We ran r2SCAN on HSE06 geometries on As at the N position (As_{N}) in β-silicon nitride (space group P63/m) (charge +1, spin 1/2, on the N site with 3 Si at a mean 1.73 Å, about C3h symmetry, nucleus: As with 3 Si at 2.18 Å, part of the defect and with the most spin) (remark: this charge is never the stable one; the isotropic part lacks core polarization; in a test radical the isotropic part was over 25% off the all-electron value) and found that its ⁷⁵As isotropic hfcc is 138 MHz and its axial hyperfine interaction parameter b for ⁷⁵As (where A∥ = a + 2b) is 254 MHz.
When the gas-phase dissociation Ti(OMe)3(SMe)⁺ → Ti(OMe)3⁺ + SMe is calculated with ωB97M-V//ωB97X-D3(BJ) (remark: not checked against measurements), the 0 K dissociation energy is 1.70 eV.
We ran HSE06-D3(BJ)//r2SCAN+rVV10 on the reaction N-H* + MoO2(acac)2 → N-MoO2(acac)* + Hacac (MoO2(acac)2 = bis(acetylacetonato)dioxomolybdenum) on AlN(0001), with NH2 on three in four of the top Al atoms and NH3 on the rest (1.00 nm² cell) (remark: not checked against measurements; the polar slab has an unscreened field) and found that its ΔEr for non-interacting reactants going to non-interacting products, with the surface annealed is -0.38 eV.
We ran optB88-vdW on rev-vdW-DF2 geometries on an ordered monolayer of the thiol C12H10S (R-SH → RS* + ½ H2, R = biphenyl-4-yl) on bare Cu(100) (5.26 molecules per nm², 2 per cell) (remark: not checked against measurements; without the metal adatoms that real thiolates bind) and found that its reaction energy per molecule relative to the uncoated surface and gas-phase molecules (negative = favorable) is -2.17 eV.
When ZnO (P63mc) with Se on 2.78% of the O sites (1.2×10²¹ cm⁻³) (periodic array of neutral dopants, at the undoped r2SCAN lattice, no spin-orbit coupling) is calculated with DFT-r2SCAN (remark: not checked against measurements; the valence band edge is ill-defined), the calculated mean energy of the in-gap dopant band (VBM = 0) is 0.13 eV, the calculated lower edge of the impurity band (IB) in the bandgap relative to EV is 0.06 eV, the calculated upper edge of the in-gap impurity band relative to the VBM is 0.24 eV, the electron occupancy of the impurity band in the bandgap is 100 %, the dopant (Se) contribution to the in-gap defect band is 21 % and the percentage of the dopant-induced band in the gap residing on the atoms next to selenium is 16 %.
When SiF3CH3(ads) → SiF2CH3(ads) + F(ads) on Si-terminated CoSi2(111) is calculated with RPBE//rev-vdW-DF2 (remark: not checked against measurements), the reaction energy at infinite separation of the adsorbed species is 0.18 eV.
When the reaction 2 Rh(C2H4)2Cp(g) + 9 AlH3(N(CH3)3)(g) → Rh2Al9(s) + 2 CpH(g) + 9 N(CH3)3(g) + 4 C2H4(g) + 25/2 H2(g) is calculated with optB88-vdW//rev-vdW-DF2 (remark: this method missed its lab check, putting depositions too far uphill), the ΔE_elec of reaction is -3.23 eV, the ΔrG at 200 °C, pi = 1 bar for every gas is -13.75 eV, the ΔrG at 300 °C, pi = 1 bar for every gas is -15.81 eV and the ΔrG at 400 °C, pi = 1 bar for every gas is -17.87 eV.
When La3Tl5 (space group Cmcm) (r2SCAN structure, axes b < a < c) is calculated with DFT-r2SCAN, the Fermi velocity averaged over the Fermi surface is 3.53 ×10⁵ m/s.
When the surface step AlH2(N(CH3)2)* → AlH2* + N(CH3)2* on the Al/Ni-terminated NiAl(110) surface is calculated with harmonic transition-state theory on rev-vdW-DF2 (remark: this method missed its lab check on barriers), the log10 of the forward rate constant in s⁻¹ at 200 °C is 1.9, the log10 of the forward rate constant in s⁻¹ at 300 °C is 3.8, the log10 of the forward rate constant in s⁻¹ at 400 °C is 5.2, the base-10 logarithm of the per-site reverse rate constant in s⁻¹ at 300 °C and unit coverages is 10.4 and the base-10 logarithm of the reactive sticking coefficient at 300 °C is 0.0.
When the reaction Ru(EtCp)2* → Ru(EtCp)* + (EtCp)* on Ru(0001) precovered with 7.5 NH per nm² (1.59 nm² cell) is calculated with harmonic transition-state theory on r2SCAN+rVV10//rev-vdW-DF2 (remark: the same calculation in rev-vdW-DF2 missed its lab check on clean surfaces' barriers; a lower path, on which other bonds change too, may exist; the path may rise further; only an estimate, as no saddle converged; may be too fast, as any rise to the separated fragments isn't counted), the log10 of the forward rate constant in s⁻¹ at 200 °C is -7.6, the log10 of the forward rate constant in s⁻¹ at 300 °C is -3.8, the log10 of the forward rate constant in s⁻¹ at 400 °C is -1.2 and the log10(sr) at 300 °C, with sr the reactive sticking coefficient without blocking by the layer is -10.7.
We ran DFT-r2SCAN on an O atom (bonded to 1 In, 1 Ga and 2 Zn; 3.28 Å from the defect) at interstitial H (charge -1; as H on metal; nearest metals Zn at 1.7 Å, Ga at 1.9 Å, In at 3.0 Å, In at 3.3 Å and Zn at 3.4 Å) in amorphous InGaZnO4 (remark: such values missed their lab check; a learned potential made the glass; usually not the lowest form at this charge) and found that its C_Q(¹⁷O) is 2.91 MHz and its quadrupole asymmetry parameter η is 0.77.
We ran ωB97M-V without VV10//ωB97X-D3(BJ) on gaseous Ga(NH3) (name: amminegallium) (remark: not checked against measurements) and found that its α_iso (static, electronic) is 13.4 Å³.
When the reaction GeH2* → GeH* + H* (decomposition of an adsorbed fragment; the group's H moves to a surface Ge atom that is two bonds from its site) bridging the two atoms of one dimer (Ge and Ge) on (001)-(2×1) surface of Ge, clean away from the reaction site (2.56 nm² cell) is calculated with RPBE//r2SCAN+rVV10 (remark: r2SCAN+rVV10 missed its lab check on barriers), the activation barrier is 0.88 eV and the reverse activation barrier Ea(rev) is 1.00 eV.
We ran detailed balance with unit sticking on optB88-vdW//rev-vdW-DF2 on Al(CH3CH(CH2)CH3)2F adsorbed on the Al/Rh-terminated RhAl(110) surface (remark: the same calculation in rev-vdW-DF2 missed its lab check on binding energies) and found that its log10 of the rate constant for desorption in s⁻¹ at 200 °C is -4.5, its log10 of the rate constant for desorption in s⁻¹ at 300 °C is -0.3 and its log10 of the rate constant for desorption in s⁻¹ at 400 °C is 2.6.
We ran RPBE + harmonic transition-state theory on rescaled rev-vdW-DF2 geometries and vibrations on outward diffusion of O at the Nb(110) surface (1.6 O atoms/nm², from its most stable site up to 2.15 Å deep to that on the surface) and found that its log₁₀[k(200 °C)/s⁻¹] is 10.8, its log₁₀[k(300 °C)/s⁻¹] is 11.2 and its log₁₀[k(400 °C)/s⁻¹] is 11.5.
We ran transition-state theory on optB88-vdW//r2SCAN+rVV10 (no better than guessing on published processes) on the initial uptake of HfCl4 after the inhibitor acetylacetone (enol) (100 Pa; a full layer wherever it stays) on bare C54-TiSi2(001) substrate against an amorphous SiO2 substrate with 4.1 × 10¹⁴ OH/cm² (precursor at 10 Pa) (remark: r2SCAN+rVV10 missed its lab check on sticking probabilities; first steps on ideal surfaces, not a film's selectivity; one patch of a glass that a learned potential made; the limits are for a further step that takes 1 s or no time; the slab has a lower form; this approach missed its lab check on selectivity; uptake on TiSi2(001) may be too high) and found that its lower limit of lg(r_TiSi2(001)/r_SiO2) at 150 °C is -21.5, its lower limit of lg(r_TiSi2(001)/r_SiO2) at 250 °C is -20.8, its lower limit of lg(r_TiSi2(001)/r_SiO2) at 350 °C is -20.2, its upper limit of log10 of the uptake rate on TiSi2(001) over that on SiO2 at 150 °C is -12.8, its upper limit of log10 of the uptake rate on TiSi2(001) over that on SiO2 at 250 °C is -11.3 and its upper limit of log10 of the uptake rate on TiSi2(001) over that on SiO2 at 350 °C is -10.1.
When H adatom on Mo(110) precovered with 4.6 H atoms per nm² (1.75 nm² cell) is calculated with r2SCAN+rVV10//rev-vdW-DF2 (remark: the same calculation in rev-vdW-DF2 missed its lab check on clean surfaces), the formation energy with H2(g) as the reference state is -0.86 eV.
When (cyclopentadienyl)tris(dimethylamido)hafnium adsorbed on a full inhibitor layer of butanal (bound by butanal → C4H7O* + ½ H2; 4.0 per nm²), less one molecule per cell, on W(110) (clean surface) (1.48 nm² cell) is calculated with optB88-vdW//r2SCAN+rVV10 (remark: not checked against measurements), the molecular ΔE_ads (negative for binding) is -1.15 eV.
We ran LAK on r2SCAN geometries on a Ga atom (bonded to 4 O; 3.55 Å from the defect) at an O vacancy holding one H (charge +1; as H on metal; the missing O was bonded to 1 In and 3 Ga; nearest metals Ga at 2.0 Å, In at 2.3 Å, Ga at 2.4 Å, Ga at 2.9 Å and In at 3.6 Å) in amorphous indium-gallium oxide (1:5 In:Ga) (remark: such values missed their lab check; a learned potential made the glass) and found that its gallium-71 quadrupolar coupling C_Q is 20.0 MHz.
We ran PBEsol on HSE06 geometries on the Si self-interstitial (Si_{i}) in 3C-silicon carbide (space group F-43m) (3C polytype, charge +1, spin 1/2, about Cs symmetry, nucleus: Si with 3 C at 1.75 to 1.95 Å and 4 Si at 2.14 to 2.48 Å, part of the defect and with the most spin) (remark: this charge is never the stable one; the state is in doubt) and found that its Voronoi atomic spin population ρ is 0.266 electrons.
We ran HISS on W on Ga's site with added H near the interface of amorphous Al2O3 on amorphous InGaZnO4 (2.4 Å into the amorphous InGaZnO4 from interface 1) (remark: one site in one model; not checked against measurements) and found that its reaction energy of passivation with H2 as the atomic reservoir, EF at midgap of amorphous InGaZnO4 (negative if exothermic) is -2.07 eV.
We ran ωB97M-V//ωB97X-D3(BJ) on the gas-phase electron–TiOI2 collision process yielding the TiOI⁺ fragment ion, a neutral I atom and 2 free electrons (remark: not checked against measurements; includes a large, rough spin-orbit shift) and found that its Eth (thermochemical, 0 K) is 10.85 eV.
We ran HSE06-D3(BJ)//r2SCAN+rVV10 with a ωB97M-V cluster correction on the etch step (*Si)2SnF2 + HF(g) → (*Si)SnF3 + *SiH (HF breaking the Sn-Si back bond; once the site has reacted with 1 F2; Sn in place of the reacting Si atom) on silicon (100) surface in the 2×1 reconstruction with one fluorine atom at each end of every dimer (1.18 nm² cell) (remark: not checked against measurements) and found that its pre-reaction adsorption energy (negative = favorable) is -0.39 eV and its product energy relative to the separated reactants is -0.08 eV.
We ran r2SCAN-D4//ωB97X-D3(BJ) on the gas-phase dissociation TiCl3(OtBu) → TiCl2(OtBu) + Cl (remark: not checked against measurements) and found that its BDE at 0 K is 4.32 eV.
We ran RPBE + Boltzmann transport on L12 NbRu3 (space group Pm-3m) (remark: the same calculation in r2SCAN missed its lab check; the mean free path is too short for Boltzmann transport to be reliable) and found that its intrinsic (phonon-limited) resistivity ρ at 295 K is 13.9 μΩ cm, its intrinsic (phonon-limited) resistivity ρ at 373 K is 17.9 μΩ cm and its intrinsic (phonon-limited) resistivity ρ at 673 K is 33.6 μΩ cm.
When gaseous Ir(EtCp)(CO) is calculated with ωB97X-D3(BJ), the permanent dipole moment is 3.22 D.
When BH2Cl adsorbed on Rh(211) is calculated with detailed balance with unit sticking on optB88-vdW//rev-vdW-DF2 (remark: the same calculation in rev-vdW-DF2 missed its lab check on binding energies), the log10 of the rate constant for desorption in s⁻¹ at 200 °C is -7.8, the log10 of the rate constant for desorption in s⁻¹ at 300 °C is -3.5 and the log10 of the rate constant for desorption in s⁻¹ at 400 °C is -0.5.
When an Al atom (in AlCl; bonded to Cl, and to 2 O and Si of the surface) of reacted AlCl (turned into AlClHO (with OH from the slab, on O and Si)) on low-cristobalite SiO2 (101) facet terminated by single silanols at 4.9/nm² (coverage 0.61 per nm²) is calculated with r2SCAN+rVV10 (remark: other products may be lower), the bond length d(Al-Cl) is 2.12 angstrom, the length of the shortest bond from aluminum to surface oxygen is 1.73 angstrom, the longest Al–O bond length to the surface is 1.99 angstrom, the adsorbate–surface Al–Si bond length is 2.49 angstrom and the height relative to the topmost heavy atom of the surface before adsorption is 0.4 angstrom.
We ran r2SCAN + dilute-defect thermodynamics on the Si self-interstitial (Si_{i}) in titanium disilicide (TiSi2) (space group Cmcm) (in an open site, not as a dumbbell, lowest such form found) (remark: not checked against measurements) and found that its effective defect formation energy E_f,eff from the local Arrhenius slope of concentration at 300 °C, stoichiometric compound is 4.26 eV, its apparent activation energy of defect formation at 300 °C for a 0.2 at.% Si excess is 3.81 eV and its apparent activation energy of defect formation at 300 °C for a 0.2 at.% Ti excess is 5.09 eV.
When a free-standing (001) film of 6 cation layers cut from β (C2/m) Ga2O3 (indexed on a 12.2 × 3.0 × 5.8 Å cell, 2×1 cell, with 2 × (O replaced by 2 F) on each face per 37 Å² cell) is calculated with r2SCAN+rVV10 (remark: not checked against measurements), the mean bond length in cation plane 1 from each surface, averaged over both sides is 1.907 angstrom, the mean bond length in cation plane 2 from each surface, averaged over both sides is 1.931 angstrom and the mean bond length in cation plane 3 from each surface, averaged over both sides is 1.930 angstrom.
We ran rev-vdW-DF2 on AlH(CH3)Cl adsorbate on Al3Ta(110), Al-terminated and found that its zero-point energy change on adsorption (ΔZPE) is 0.03 eV, its total net Bader charge summed over the adsorbate atoms is -0.81 e, its ΔWF on adsorption, 1.4 nm² per adsorbate is 0.23 eV and its highest-frequency harmonic mode of the adsorbate is 2998 1/cm.
When Zr5GeSb3 (space group P63/mcm) (r2SCAN structure) is calculated with LAK + Boltzmann transport with a constant mean free path (remark: the same calculation in r2SCAN missed its lab check), the ordinary Hall coefficient for B ∥ a and ωcτ ≪ 1 at 295 K (RH < 0 for electrons) is -18.6 ×10⁻¹⁰ m³/C, the ordinary weak-field Hall coefficient at 295 K with the field along the c axis (negative for electron-like carriers) is -2.41 ×10⁻¹⁰ m³/C and the low-field ordinary Hall constant at 295 K, averaged over field directions (positive if hole-like) is -13.2 ×10⁻¹⁰ m³/C.